Calculated properties

r2SCAN meta-GGA predicts that CuBe2GaSe4 [I-42m] has a calculated Kane energy of the transition across the least direct gap of 5.07 eV.
r2SCAN meta-GGA predicts that BiScO₄ [#13] has a calculated Kane energy of the transition across the least direct gap of 0.45 eV.
r2SCAN+D4 predicts that Sb₂Te₂S [#166] has a calculated Kane energy of the transition across the least direct gap of 1.05 eV.
r2SCAN+rVV10 gives Ca3SbN [Pm-3m] a calculated Kane energy of the transition across the least direct gap of 1.69 eV.
r2SCAN meta-GGA predicts that Ti₃GeO₈ [#21] (gap: HSE06, wavelength: 589, thickness: 500) has a calculated Kane energy of the transition across the least direct gap of 0.01 eV.
r2SCAN meta-GGA predicts that K₂TeO₃ [#147] (gap: HSE06, wavelength: 589, thickness: 500) has a calculated Kane energy of the transition across the least direct gap of 0.75 eV.
r2SCAN+rVV10 predicts that CuSbS₃ [#148] has a calculated Kane energy of the transition across the least direct gap of 0.00 eV.
r2SCAN meta-GGA gives CsFeSiO4 [Pna21] (gap: HSE06, wavelength: 589, thickness: 500) a calculated Kane energy of the transition across the least direct gap of 0.02 eV.
r2SCAN+rVV10 predicts that InS [P63/mmc] has a calculated Kane energy of the transition across the least direct gap of 2.83 eV.
r2SCAN meta-GGA gives LiCu₅I₆ [#156] a calculated Kane energy of the transition across the least direct gap of 2.17 eV.
r2SCAN meta-GGA predicts that wurtzite GaN [#186] has a calculated Kane energy of the transition across the least direct gap of 11.46 eV.
r2SCAN meta-GGA predicts that ZrSnO4 [Cmmm] (gap: own, wavelength: 589, thickness: 500) has a calculated Kane energy of the transition across the least direct gap of 0.00 eV.
r2SCAN+rVV10 gives Co₃(C₂O₄)(SeO₃)₂ [#12] (gap: HSE06, wavelength: 193, thickness: 500) a calculated Kane energy of the transition across the least direct gap of 0.06 eV.
r2SCAN+rVV10 predicts that YAgTe₂ [#113] has a calculated Kane energy of the transition across the least direct gap of 0.00 eV.
r2SCAN meta-GGA gives Ga₂Se₅ [#12] a calculated Kane energy of the transition across the least direct gap of 0.53 eV.
r2SCAN meta-GGA gives Ge₃TeSe₂ [#156] a calculated Kane energy of the transition across the least direct gap of 1.79 eV.